Computed values

a mean-field microkinetic model on optB88-vdW//rev-vdW-DF2 (worse than guessing on published processes) predicts that thermal PtSi ALD on PtSi(011) (Si termination, b < a < c) with PtCl2(CO)2 precursor followed by SiH2Cl2 co-reactant (doses: 10 Pa for 2 s then 100 Pa for 10 s, with 5 s purges) (remark: this model missed its lab check; growth from the precursor alone may be false; the model has no sink for the precursor's carbon, so any that stays limits growth; some by-products' volatility is assumed; saturation is unsure, as dense layers rebuild the surface; self-limited growth; the amount may depend on the film's assumed reach) has a net number of Pt atoms deposited per unit area per cycle at 400 °C of 12 atoms/nm² and a net number of Si atoms deposited per unit area per cycle at 400 °C of 12 atoms/nm².